First-principles data

- Rb2ReBr6(111) surface (#225), 12.1-Å-thick slab: HSE06 (remark: not the ground state) maximum spin magnetic moment on a single atom 2.262 μ_B
- InGa4AlSb6 (Pm), neutral Al-on-Sb antisite (site 5 of 6), 24-atom cell: r2SCAN average outward breathing displacement of the defect's nearest neighbours -0.118 angstrom, maximum host-atom displacement 0.135 angstrom
- Ti3Ni3GeSi2(10-10) surface (#189), 10.5-Å-thick slab: r2SCAN surface energy σ 2.77 J m⁻²
- Y3NiCu2Al3 (P-62m), (10-10) surface, 6.0 Å film: LDA (remark: doubtful: it includes the strain energy of another functional's geometry) surface energy σ 1.76 J m⁻²
- TaNb2Al(110) surface (#123), 4.8-Å-thick slab: r2SCAN average nearest-neighbor distance 2.724 angstrom, film thickness (nucleus to nucleus) 3.282 angstrom, shortest interatomic distance 2.668 angstrom
- rock-salt hafnium nitride: M06-SX density of electronic states g(E) within roughly 0.4 eV on either side of the Fermi level 0.243 states/eV per atom
- In8AlGaP4Sb6 (#5): LDA calculated band gap 0.00 eV
- La5AgPb3 (P63/mcm), Ba substituting for La (14-fold site), 1 in 20: PBEsol substitution energy E_sub 0.35 eV
- silicon pyrophosphate (SiP2O7) (#14), Bi incorporated on the Si sublattice, 1/4 substitution: PBEsol (remark: doubtful) net spin magnetisation per cell 0.333 μ_B, maximum spin magnetic moment on a single atom 0.057 μ_B
- LaPdIn4(110) surface (#63), 8.8-Å-thick slab: PBEsol surface energy σ 1.02 J m⁻²
- stannite copper cadmium germanium selenide, Pb incorporated on the Ge sublattice, 1/8 substitution: rev-vdW-DF2 (remark: doubtful: it includes the strain energy of another functional's geometry) substitution energy E_sub 0.48 eV
- Ni2Sn (#194): PBEsol lowest optical phonon frequency at Γ (imaginary shown as negative) 53.16 cm⁻¹